## SnGeSb2Te5 (Cm)
PET-OMat-S (machine-learned potential) results
remark: without LO-TO splitting
top zone-centre optical mode: 144 cm-1

## Ru3Ga4 (C2/m)
MACE-MPA-0 (machine-learned potential) results
remark: without LO-TO splitting
top zone-centre optical mode: 242 cm-1

## ordered Ga0.5Al0.5Sb (Pmc21)
GGA-PBEsol results
remark: without LO-TO splitting
top zone-centre optical mode: 318 cm-1

## ordered LiGa0.5Al0.5O2 (C2/m)
SevenNet-0 (machine-learned potential) results
remark: without LO-TO splitting
top zone-centre optical mode: 590 cm-1

## Ga2AlPAs2 (P3m1)
GGA-PBEsol results
remark: without LO-TO splitting
top zone-centre optical mode: 425 cm-1

## ScInGa2O6 (P-3m1)
GGA-PBEsol results
remark: without LO-TO splitting
top zone-centre optical mode: 664 cm-1

## ordered MgSn0.5Si0.5N2 (I-4)
GGA-PBE results
remark: without LO-TO splitting
top zone-centre optical mode: 749 cm-1

## Zr2Rh2BiSb (R3m)
GGA-PBE results
remark: without LO-TO splitting
top zone-centre optical mode: 209 cm-1

## TaNbP4 (Cm)
GGA-PBEsol results
remark: without LO-TO splitting
top zone-centre optical mode: 445 cm-1

## FeGeSi (Ima2)
SevenNet-0 (machine-learned potential) results
remark: without LO-TO splitting
top zone-centre optical mode: 206 cm-1

## NbW3 (Cmmm)
GGA-PBEsol results
remark: without LO-TO splitting
top zone-centre optical mode: 232 cm-1

## W2Ag (Fmmm)
EAM (force field) results
remark: without LO-TO splitting
top zone-centre optical mode: 200 cm-1

## Hf2ZrCN2 (Imm2)
SevenNet-0 (machine-learned potential) results
remark: without LO-TO splitting
top zone-centre optical mode: 537 cm-1

## W2Mo5 (R-3m)
PET-MAD-S 1.6 (machine-learned potential) results
remark: without LO-TO splitting
top zone-centre optical mode: 202 cm-1

## SnPtS2Se2 (Pm)
PBE+D3(BJ) results
remark: without LO-TO splitting
top zone-centre optical mode: 308 cm-1

## SnGeSi4 (Imm2)
PET-OMat-S (machine-learned potential) results
remark: without LO-TO splitting
top zone-centre optical mode: 451 cm-1

## Sc2TiSiO7 (Cm)
rigid-ion Morse (force field) results
remark: without LO-TO splitting
top zone-centre optical mode: 1001 cm-1

## Nb3Al8 (C2/m)
PET-OMat-S (machine-learned potential) results
remark: without LO-TO splitting
top zone-centre optical mode: 343 cm-1

## PdPt5Ge3 (Amm2)
MACE-MPA-0 (machine-learned potential) results
remark: without LO-TO splitting
top zone-centre optical mode: 236 cm-1

## In3NAsSb (P3m1)
GGA-PBE results
remark: without LO-TO splitting
top zone-centre optical mode: 462 cm-1

## ordered Si1.5Ge0.5C (I-4m2)
MACE-MPA-0 (machine-learned potential) results
remark: without LO-TO splitting
top zone-centre optical mode: 685 cm-1

## Ta2WMo2 (Fmmm)
EAM (force field) results
remark: without LO-TO splitting
top zone-centre optical mode: 248 cm-1

## MoFePtNi (P4mm)
PET-OMat-S (machine-learned potential) results
remark: without LO-TO splitting
top zone-centre optical mode: 244 cm-1

## MnFePBr (Pmm2)
rVV10 results
remark: without LO-TO splitting
top zone-centre optical mode: 367 cm-1